DFT results

With r²SCAN, we obtain for Ti2GeO6 [I4/m] a formation energy from the elements of -2.77 eV/atom.
Calculations on Cs3MoO5 [No. 139] with r²SCAN yield a formation energy from the elements of -2.02 eV/atom.
Calculations on Bi3Ga5O12 [No. 230] with r2SCAN+rVV10 yield a formation energy from the elements of -1.85 eV/atom.
With r²SCAN, we obtain for Li2ZnMo2O8 [R3] a formation energy from the elements of -2.13 eV/atom.
With SCAN, we obtain for Mg2Ti2Ru [No. 139] a formation energy from the elements of -0.25 eV/atom.
With r2SCAN+D4, we obtain for HfPo4Te [Cmcm] a formation energy from the elements of -0.38 eV/atom.
Calculations on Sc4Zr2C5 [No. 12] with r²SCAN yield a formation energy from the elements of -0.72 eV/atom.
Calculations on GdAl35N36 [P3m1] with r²SCAN yield a formation energy from the elements of -1.60 eV/atom.
With r²SCAN, we obtain for CsCu3O4 [Cmmm] a formation energy from the elements of -0.89 eV/atom.
Calculations on Bi5Ti2Ta15Nb2O54 [No. 1] with r2SCANh yield a formation energy from the elements of -2.81 eV/atom.
With r2SCAN+rVV10, we obtain for CsRbK2HfO4 [Ima2] a formation energy from the elements of -2.23 eV/atom.
With HSE, we obtain for Ag3SiO4 [No. 161] a formation energy from the elements of -1.02 eV/atom.
Calculations on ZrNbGaGe3 [C2] with r²SCAN yield a formation energy from the elements of -0.42 eV/atom.
With r²SCAN, we obtain for CuBe2AlS4 [No. 31] a formation energy from the elements of -1.07 eV/atom.
With r2SCAN+rVV10, we obtain for LiCa2IBr2ClF [No. 11] a formation energy from the elements of -2.46 eV/atom.
With r²SCAN, we obtain for Ta3Au4 [No. 129] a formation energy from the elements of -0.11 eV/atom.